First-principles data

1. one tungsten atom replacing silicon 2.1 Å into CsCl-type RuSi from the (110) facet terminated by ruthenium and silicon: RPBE on rescaled rev-vdW-DF2 geometries (remark: the same calculation in rev-vdW-DF2 missed its lab check on pure metals) substitution energy (W taken from solid W, Si returned to solid Si) 1.53 eV, segregation energy (from the like site 4.2 Å deep, negative if this site is favored) -0.55 eV
2. Si at the coincidence interface between Ru(0001) and bcc Ta(110), area per solute 0.76 nm², surface cell ratio 6:5, relative rotation 19.5°, residual Ta strain 0.2% / -1.8%: r²SCAN (remark: this method missed its lab check; an idealized interface, with no sites tried inside the Ta; the conductor would break within itself first) Rice-Wang change in the work of separation per solute atom (negative if embrittling) (solute on the Ta fracture surface) 0.22 eV, change in the work of separation per area (solute on the Ta fracture surface) 0.05 J/m²
3. am-InGaZnO4, O atom (bonded to 2 In and 1 Ga; 3.26 Å from the defect) at interstitial H (charge +1; as a hydroxyl; nearest metals In at 2.6 Å, In at 2.6 Å, In at 2.8 Å, Ga at 3.3 Å and In at 3.3 Å): LAK on r2SCAN geometries (remark: such values missed their lab check; a learned potential made the glass) quadrupole coupling C_Q of ¹⁷O 3.06 MHz
4. an isolated pair of neutral Ga and Tl atoms, lowest electronic state found, spin-unrestricted: scalar-relativistic r2SCAN expectation value of S² (0.35 Å apart) 2.82, expectation value of S² (0.4 Å apart) 2.06, expectation value of S² (0.45 Å apart) 0.00, expectation value of S² (0.5 Å apart) 0.00, expectation value of S² (0.6 Å apart) 0.00, expectation value of S² (0.7 Å apart) 0.00
5. diamond cubic Si (Fd-3m), vanadium (V, which isn't a vacancy) on Si's site, in its lowest form at each charge: HSE06 (remark: the spin is unsure) transition level above valence band (0/-1) 0.22 eV, pressure coefficient of the transition level's height above the valence band (0/-1) 6 meV/GPa, pressure coefficient of the transition level's depth below the conduction band (0/-1) -23 meV/GPa
6. gas-phase ion-pair formation e⁻ + HNiPr2 → NHiPr⁺ (rearranged) + iPr⁻ + e⁻, parent molecule: diisopropylamine: PBE0-D3(BJ)//ωB97X-D3(BJ) (remark: not checked against measurements) thermochemical threshold energy at 0 K 8.48 eV
7. planar-constrained hexagonal h-GaN with 25% of the cations replaced by Gd, zero external stress, random alloy modelled by one Ga36Gd12N48 SQS: HSE06 on r2SCAN+rVV10 geometries (remark: not checked against measurements; 4f levels left out) highest filled level relative to the wurtzite phase's (aligned at the anions) 0.66 eV, lowest empty level relative to the wurtzite phase's (aligned at the anions) -0.17 eV
8. Pca2₁ Hf0.5Zr0.5O2 with 6.25% Y on cation sites and 3.12% F on anion sites, zero external stress, one special quasi-random Hf15Zr15Y2O62F2 cell, domain-wall-free switching with interchange of the spacer and polar layers: r2SCAN+rVV10 (remark: not checked against measurements) switching barrier 73.1 meV per formula unit, energy of the reversed state relative to the start, with the dopants left in place 35.8 meV per formula unit, spontaneous polarization (half the charge switched along c) 50.9 μC/cm²
9. clean W(110), Mo(CO)6 adsorbed on a full inhibitor layer of pyrrole (bound by pyrrole → C4H4N* + ½ H2; 4.7 per nm²), less one molecule per cell,, lateral cell area: 1.48 nm²: rev-vdW-DF2//r2SCAN+rVV10 (remark: not checked against measurements) molecular adsorption energy (negative if bound) -0.74 eV
10. Y + Pd system (two neutral atoms in free space), lowest state found, referenced to the free atoms: scalar-relativistic LDA (remark: not checked against measurements) interaction energy (2.2 Å apart) -4.504 eV
11. hexagonal La2O3 (P-3m1), Si on La's site, in its lowest form at each charge: r²SCAN (remark: not checked against measurements) lowest principal value of the elastic dipole (positive if it expands the crystal) (charge -1, Fermi level at the valence band top) 0.4 eV, middle principal value of the elastic dipole (positive if it expands the crystal) (charge -1, Fermi level at the valence band top) 2.4 eV, highest principal value of the elastic dipole (positive if it expands the crystal) (charge -1, Fermi level at the valence band top) 7.1 eV
12. zb-GaN:Mg,Ti with Mg on 4.17% and Ti on 4.17% of cation sites, zero external stress, random alloy modelled by one Ga44Mg2Ti2N48 SQS: HSE06 on r2SCAN+rVV10 geometries (remark: not checked against measurements) highest filled level relative to the wurtzite phase's (aligned at the anions) 0.23 eV, lowest empty level relative to the wurtzite phase's (aligned at the anions) -0.19 eV
13. model native oxide of Cu: Cu2O(100), bridging OH coverage 5.6 per nm², reaction Ru(tmm)(CO)3 → Ru(tmm)(CO)2* + CO (Ru(tmm)(CO)3 = tricarbonyl(trimethylenemethane)ruthenium) at a full inhibitor layer of acetic acid (bound by AcOH + OH* → C2H3O2* + H2O; 5.6 per nm²), surface cell area 1.43 nm², p = 10 Pa: transition-state theory on rev-vdW-DF2//r2SCAN+rVV10 (remark: not checked against measurements; a surface atom is drawn up, over an unknown barrier; from a constrained structure, not a true saddle; its electronic state is in doubt; with estimated vibrations) log10 of the rate constant of the reaction from the adsorbed state in s⁻¹ (250 °C) -29.4
14. short-circuited V(111)/Hf0.5Zr0.5O2(111)/V(111) capacitor with the film in the ferroelectric Pca2_1 phase, tFE = 6 cation layers, cation-ordered, V (bcc) strained to the FE, abrupt interfaces, single domain, P referenced to Fm-3m fluorite: r2SCAN+rVV10 (remark: not checked against measurements) lower principal strain of the electrode to fit the film (positive if tensile) -2.2 %, higher principal strain of the electrode to fit the film (positive if tensile) 0.4 %
15. first intermediate in the aqueous cleavage of the Si-Cl bond of SiCl3-Cl by water (helped by HF), 3 further explicit waters, etchant at 1 mol/L, associative path; at this point: adduct: B3LYP-D4/C-PCM Si-Cl distance (bond to the leaving group) 2.271 Å, Si-F distance (new bond) 1.692 Å, angle between the new bond and the bond to the leaving group 180 degrees
16. interstitial F in amorphous In-Zn oxide (In:Zn = 2:1), at a site where it rests at charge -1 as a fluoride ion, with F bonded to In at 2.17 Å, In at 2.19 Å, In at 2.50 Å, Fermi level at the conduction band minimum, against ½F2: HSE06 (remark: a learned potential made the glass; not checked against measurements; one site in one model) formation energy (charge -1) -2.49 eV